DFT results

We ran GFN1-xTB (tight binding) on L12 trinickel silicide and found that its wavenumber of the lowest-lying optical phonon at the Brillouin zone centre (negative if imaginary) is -42.76 cm-1.
When lanthanum tin oxide (La3SnO2) [Fmmm, #69] is calculated with HSE06, the mean atomic volume is 23.5 Å³/atom.
We ran PBEsol on rhodium bismuth selenide (RhBiSe) [P2_13, #198] (at 10 GPa) and found that its computed energy gap is 0.36 eV.
We ran r2SCAN+D3(BJ) on Zr3Sn2S5Se5 [P3m1] and found that its wavenumber of the lowest-lying optical phonon at the Brillouin zone centre (negative if imaginary) is 14.04 cm-1.